We ran HSE on TlHP2O7 (space group P21/c) and found that its theoretical least direct gap is 3.82 eV, its theoretical band gap with spin-orbit coupling is 3.80 eV and its theoretical least direct gap with spin-orbit coupling is 3.82 eV.
When Ga₂SnBr₆ (space group R3, No. 146) is calculated with r2SCAN+rVV10, the mean electron effective mass is 0.85 m_e.
When C12H23NO6 (space group P1) is calculated with r2SCAN+rVV10, the distance to the next valence band is 0.22 eV.
When TlTbTe₂ (space group R3̄m, No. 166) is calculated with r2SCAN+rVV10 shifted to the HSE06 gap (remark: 4f levels left out), the theoretical onset above band gap is 1.47 eV, the onset of direct absorption at 10 per μm is 2.92 eV, the direct absorption at 589 nm is 0.029 per μm and the efficiency of an ideal solar cell 0.5 μm thick by direct absorption is 4.4 %.
When K2LiCoCl6 (space group P-3m1) is calculated with r2SCAN+U+rVV10 shifted to the HSE06 gap, the onset of direct absorption at 1 per μm is 3.76 eV, the theoretical onset above band gap is 0.49 eV, the onset of direct absorption at 10 per μm is 3.81 eV, the direct absorption at 589 nm is 0.00 per μm and the efficiency of an ideal solar cell 0.5 μm thick by direct absorption is 0.4 %.
We ran r²SCAN on Zr₂Pt₉Zn (space group P4/mmm, No. 123) and found that its field gradient Vzz (Zr) is -0.33 ×10²¹ V/m², its field gradient's asymmetry (Zr) is 0.00, its quadrupole coupling size (Zr) is 1.42 MHz, its highest NQR line (Zr) is 0.426 MHz, its field gradient Vzz (Zn) is 0.43 ×10²¹ V/m² and its field gradient's asymmetry (Zn) is 0.00.
We ran r2SCAN+rVV10 on BaAgRhCl6 (space group P312) and found that its electron mass (in the ab plane) is 3.4 m_e and its electron mass (along c) is 3.3 m_e.
When SnIrTe₄ (space group C2/m, No. 12) is calculated with r2SCAN+rVV10, the plasma frequency is 3.10 eV, the rms Fermi velocity is 5.00 ×10⁵ m/s, the resistivity times mean free path is 27.5 ×10⁻¹⁶ Ω m², the lowest plasma frequency is 2.51 eV, the highest plasma frequency is 3.41 eV and the resistivity times mean free path along best axis is 23.4 ×10⁻¹⁶ Ω m².
When FrYS4 (space group P4/nbm) is calculated with r2SCAN+rVV10, the field gradient Vzz (Fr) is -34.4 ×10²¹ V/m², the field gradient's asymmetry (Fr) is 0.00, the field gradient Vzz (Y) is 2.12 ×10²¹ V/m², the field gradient's asymmetry (Y) is 0.00, the field gradient Vzz (S) is 25.7 ×10²¹ V/m² and the field gradient's asymmetry (S) is 0.05.
When CAS2 (space group P1̄, No. 2) is calculated with r²SCAN, the hole mass (at 3° from [111]) is 4.3 m_e, the hole mass (at 18° from c) is 13 m_e and the hole mass (at 6° from [1−10]) is 31 m_e.
When lanthanum oxyhydride (space group P4/nmm, No. 129) is calculated with r2SCAN shifted to the HSE06 gap, the refractive index at long wavelengths is 2.05, the electronic permittivity is 4.22, the refractive index at 589 nm is 2.11, the birefringence at long wavelengths is 0.014, the birefringence at 589 nm is 0.019 and the Abbe number is 24.
We ran HSE on RbAg₂HfF₈ (space group C2/m, No. 12) and found that its theoretical least direct gap is 0.95 eV and its theoretical band gap with spin-orbit coupling is 0.94 eV.
We ran r2SCAN+rVV10 on MnUSe₄ (space group P2/m, No. 10) and found that its nearest neighbours (Mn–Se) is 2.56 Å and its nearest neighbours (U–Se) is 2.69 Å.
When MnAuS₂ (space group R3̄m, No. 166) is calculated with HSE, the theoretical gap of one spin is 2.38 eV.
When Mg₄PdAu₅ (space group P4/mmm, No. 123) is calculated with r²SCAN, the interband ε2 (3 eV) is 5.2 and the interband ε2 (5 eV) is 3.3.
We ran r²SCAN on MgPd9Al2 (space group P4/mmm) and found that its elastic constant (C11) is 192 GPa, its elastic constant (C12) is 149 GPa, its elastic constant (C13) is 154 GPa, its elastic constant (C33) is 195 GPa, its elastic constant (C44) is 80.1 GPa and its elastic constant (C66) is 77.1 GPa.
When Ba₂TaO₅ (space group Pnma, No. 62) is calculated with r²SCAN, the shear modulus is 42.1 GPa, the Young's modulus is 108 GPa, the Poisson ratio is 0.28, the density is 6.94 g/cm³, the hydrostatic bulk modulus is 82.6 GPa and the universal anisotropy index is 0.09.
When CrFeRh₂ (space group I4̄m2, No. 119) is calculated with r²SCAN, the interband ε2 (0.5 eV) is 61, the interband ε2 (0.75 eV) is 60, the interband ε2 (1 eV) is 55, the interband ε2 (1.25 eV) is 43, the interband ε2 (1.5 eV) is 41 and the interband ε2 (2 eV) is 36.
When Fe₆CoGe (space group P4/mmm, No. 123) is calculated with r²SCAN, the unscreened plasma energy of free electrons is 5.38 eV, the least unscreened plasma energy over polarisations is 5.25 eV, the lowest plasmon is 16.80 eV, the plasmonic quality −ε1/ε2 at 633 nm is 0.14, the sunlight absorbed by an opaque piece is 37 % and the daylight through a 10 nm film is 24 %.
When YAgZn2 (space group Cmcm) is calculated with r²SCAN, the states at the Fermi level per eV per atom of its element (Y 4d) is 1.41, the states at the Fermi level per eV per atom of its element (Ag 4d) is 0.053 and the states at the Fermi level per eV per atom of its element (Zn 3d) is 0.012.
When NiReF6 (space group P-1) is calculated with r2SCAN+U+rVV10 shifted to the HSE06 gap, the onset of direct absorption at 1 per μm is 4.24 eV, the theoretical onset above band gap is 0.36 eV, the onset of direct absorption at 10 per μm is 4.56 eV, the direct absorption at 589 nm is 0.00 per μm and the efficiency of an ideal solar cell 0.5 μm thick by direct absorption is 0.0 %.
We ran r2SCAN+U on cesium tetrafluoromanganate(II) (space group I4/mmm, No. 139) and found that its energy above hull is 0.0 meV/atom and its density is 4.76 g/cm³.
When Y₄CoGa₁₂ (space group Im3̄m, No. 229) is calculated with r²SCAN, the elastic constant (C11) is 165 GPa, the elastic constant (C12) is 47.3 GPa and the elastic constant (C44) is 60.4 GPa.
When kagome FeSn (space group P6/mmm) is calculated with r²SCAN, the log moment slope with log volume is 0.87 and the hydrostatic bulk modulus is 93.3 GPa.
When Ca₂V(HPO₄)₂(PO₄)·H₂O (space group C2/c, No. 15) is calculated with r2SCAN+U, the field gradient Vzz (Ca) is -5.23 ×10²¹ V/m², the field gradient's asymmetry (Ca) is 0.25, the quadrupole coupling size (Ca) is 5.16 MHz, the highest NQR line (Ca) is 1.10 MHz, the field gradient Vzz (V) is -8.10 ×10²¹ V/m² and the field gradient's asymmetry (V) is 0.60.
When Ti₂CN (space group R3̄m, No. 166) is calculated with r²SCAN, the absorption of a small sphere in water (400 to 700 nm) is 13 μm²/μm³ and the absorption of a small sphere in water (700 to 1350 nm) is 14 μm²/μm³.
When AlB2-type ThAl₂ is calculated with r²SCAN, the quadrupole coupling size (Al) is 0.584 MHz and the highest NQR line (Al) is 0.175 MHz.
When Sr5MgZn4 (space group P4/mmm) is calculated with r²SCAN, the elastic constant (C11) is 44.9 GPa, the elastic constant (C12) is 16.6 GPa, the elastic constant (C13) is 18.0 GPa, the elastic constant (C33) is 39.7 GPa, the elastic constant (C44) is 21.5 GPa and the elastic constant (C66) is 20.6 GPa.
When KCu₄MgV₃O₁₃ (space group P2₁/m, No. 11) is calculated with r2SCAN+U, the formation energy is -1.90 eV/atom.
We ran r2SCAN shifted to the HSE06 gap on Ag₂GeS₃ (space group Cc, No. 9) and found that its theoretical onset above band gap is 0.11 eV, its onset of direct absorption at 10 per μm is 2.39 eV, its direct absorption at 589 nm is 5.2 per μm and its efficiency of an ideal solar cell 0.5 μm thick by direct absorption is 27.8 %.
We ran r2SCAN+SOC on K₂SrVB₅O₁₂ (space group P2₁, No. 4) and found that its valence spin splitting is 0.00 meV and its conduction spin splitting is 0.00 meV.
We ran r2SCAN+U on Na₄FeRhO₆ (space group C2, No. 5) and found that its volume is 11.0 Å³/atom.